| compound | symmetry | system | theory | remark | substitution energy [eV] |
|---|---|---|---|---|---|
| 2H-SnS2 | - | Br_S center, site fraction 1/18 | LDA | doubtful: it includes the strain energy of another functional's geometry | -0.15 |
| cubic Hf3Au2Al intermetallic | Fd-3m | Cu_Au center, site fraction 1/8 | MACE-MPA-0 (machine-learned potential) | - | 0.58 |
| hexagonal InYO3 | P63cm | C_O center (site 3 of 4), site fraction 1/18 | WC | doubtful: it includes the strain energy of another functional's geometry | 8.65 |
| Rb3MgH5 | I4/mcm | Na substituting for Rb (8-fold site), 1 in 12 | SCAN+rVV10 | - | 0.42 |
| hexagonal Au3Ag2In3 intermetallic | P63/mcm | Cd_Ag center, site fraction 1/8 | PBEsol | - | -0.09 |
| orthorhombic nickel silicide NiSi | Pmmn | Ga_Si center, site fraction 1/16 | PBEsol | - | 0.24 |
| orthorhombic Ga5InP4As2 | C222 | S_As center, site fraction 1/4 | PET-OMAD-S (machine-learned potential) | - | -0.45 |
| hexagonal magnesium copper phosphide Mg2Cu3P | P63/mmc | As_P center, site fraction 1/6 | MACE-MPA-0 (machine-learned potential) | - | 0.16 |
| TaPd | P4/nmm | Y substituting for Pd, 1 in 16 | PBEsol | - | 2.31 |
| Sr7In3O2 | P2/m | Ge substituting for In (next to 2 In and 10 Sr), 1 in 6 | LDA | doubtful: it includes the strain energy of another functional's geometry | -0.05 |
| tetragonal scheelite VBiO4 | I41/a | Cr_V center, site fraction 1/4 | PBEsol | doubtful: the cell isn't fully relaxed | 2.39 |
| hexagonal Fe3Ni13 intermetallic | P-6m2 | Au_Ni center (next to 12 Ni), site fraction 1/39 | PBEsol | - | 0.46 |
| triclinic indium gallium arsenide InGa2As3 | P1 | Pb_In center, site fraction 1/6 | LDA | doubtful: it includes the strain energy of another functional's geometry | 1.16 |
| rhombohedral Ba6Mg7 intermetallic | R-3m | Pb_Mg center (3-fold site), site fraction 1/14 | r2SCAN | - | -1.24 |
| tetragonal Cu2AuGeTe4 | I-42m | Br_Te center, site fraction 1/16 | HSE06 | doubtful: it includes the strain energy of another functional's geometry | -0.40 |
| rhombohedral scandium silver selenide ScAgSe2 | R3m | Te_Se center (6-fold site), site fraction 1/14 | BEEF-vdW | doubtful: it includes the strain energy of another functional's geometry | 0.63 |
| orthorhombic calcium magnesium copper silicide Ca2MgCu4Si3 | C222 | Y_Ca center, site fraction 1/6 | HSE06 | - | -1.03 |
| monoclinic Pt2SSe2Te | Pm | P_Te center (site 2 of 2), site fraction 1/4 | r2SCAN | doubtful: it includes the strain energy of another functional's geometry | 0.32 |
| monoclinic tantalum tungsten boride Ta3W3B4 | Cm | N_B center (site 1 of 3), site fraction 1/12 | vdW-DF3-opt2 | doubtful: it includes the strain energy of another functional's geometry | 1.69 |
| beta-TaNO | - | La_Ta center, site fraction 1/8 | N12 | doubtful: it includes the strain energy of another functional's geometry | 2.13 |
| La2RuPt3P4 | P-4m2 | Sc substituting for La, 1 in 8 | r2SCAN | - | 1.54 |
| monoclinic ScMn4Al8 intermetallic | C2/m | Tl_Al center (12-fold site), site fraction 1/16 | PBEsol | - | 2.15 |
| tetragonal La8Ge5Te | I-4 | Sn_Ge center (site 1 of 2), site fraction 1/10 | PBEsol | - | 0.20 |
| tetragonal Ga2Se2Te | I41md | Ge_Se center, site fraction 1/16 | LDA | doubtful: it includes the strain energy of another functional's geometry | 2.25 |
| LaAuZn2Si | C2 | Al substituting for Si, 1 in 5 | PBEsol | - | 0.47 |
| tetragonal ordered Cd0.5Hg0.5S | I-42d | Zn_Cd center, site fraction 1/8 | HSE06 | doubtful: it includes the strain energy of another functional's geometry | -0.29 |
| A15 AlMo3 | - | Pb_Mo center, site fraction 1/24 | HSE06 | - | 3.97 |
| Fe3Co4NiB4 | Cmm2 | Ag substituting for Fe (next to 4 B, 8 Co, 1 Fe and 2 Ni), 1 in 9 | PET-OMat-S (machine-learned potential) | - | 2.46 |
| CsKSiH6 | F-43m | In substituting for Si, 1 in 8 | OFR2 | doubtful: it includes the strain energy of another functional's geometry | 2.95 |
| trigonal Ti10Sn7 intermetallic | P-31m | Mo_Ti center (14-fold site), site fraction 1/20 | optB88-vdW | doubtful: it includes the strain energy of another functional's geometry | 0.70 |
| trigonal calcium indium oxide Ca9In3O2 | P-3m1 | Sn_In center (site 2 of 2), site fraction 1/6 | MS1 | doubtful: it includes the strain energy of another functional's geometry | -0.86 |
| rhombohedral SiBiSe3 | R-3 | Al_Si center, site fraction 1/6 | r2SCAN+rVV10 | - | -0.11 |